Pb2HfZrO6 [P1]; SevenNet-0 (machine-learned potential); K0 101 GPa